Computed values

With vdW-DF2, we obtain for Au3Ca2Si in R-3m an atomic volume of 22.8 Å3/atom.
With HSE06, we obtain for PdNiV4 in P2/m an atomic volume of 12.8 Å3/atom.
With vdW-DF-cx, we obtain for Pd2ZrHf3 in P4mm a N(E) within ~0.4 eV of E_F of 0.699 states/eV per atom.
Calculations on Ni3CoPdPt in R3m with EAM (force field) yield an atomic volume of 12.2 Å3/atom.
Calculations on HfTiNbPd in P4mm with PBEsol yield a softest optical mode frequency at q = 0 (negative if unstable) of 116.2 cm^-1, a basal-plane ρ_e-ph at 300 K of 20.88 μΩ·cm, a ρ_c (phonon-limited, 300 K) of 31.84 μΩ·cm, a λ_ep of 0.492 and an electron mean free path λ (300 K) of 4.448 nm.
With PET-OMat-S (machine-learned potential), we obtain for Ga2AgSc3 in P4/mmm (remark: doubtful: it relaxed to a cell whose proportions differ from the given one's by over 8%) a softest optical mode frequency at q = 0 (negative if unstable) of 83.75 cm^-1.
With r²SCAN, we obtain for Ir2O3 in R-3c a mass per unit volume of 13.06 g/cc, an average nearest-neighbor distance of 2.061 Å, a lattice parameter a of 5.233 Å, a lattice parameter c of 13.91 Å and a mean bond length between the Ir site and its 6 nearest neighbours of 2.077 Å.
Calculations on Zr3P2O3 in Cmcm with r²SCAN yield an atomic volume of 17.7 Å3/atom.